DFT results

With r2SCAN+rVV10, we obtain for the etch step I(g) → I (on its neighbour Ge), with the surface's Ge-Ge parted (the first reaction of I• near the Ge-Ge back bond of (*Ge)GeI3; once the site has reacted with 2 HI) on (111) surface of germanium with one H atop every top-layer Ge atom (1.25 nm² surface cell) (remark: its electronic state is in doubt) a Ge-I distance of the newly formed bond in the product of 2.60 Å.